In5AgTe8 (space group C2), at 3 GPa by PBEsol → maximum first-shell In–neighbour separation r_max 2.835 Å, relative volume change -8.288 %
hexagonal GaTe (space group P63/mmc) by PBE+D3(BJ) → Hill shear modulus 17.36 GPa, VRH Young's modulus 42.92 GPa, second-order elastic constant C11 72.88 GPa, second-order elastic constant C12 19.91 GPa, second-order elastic constant C13 10.16 GPa, second-order elastic constant C33 35.72 GPa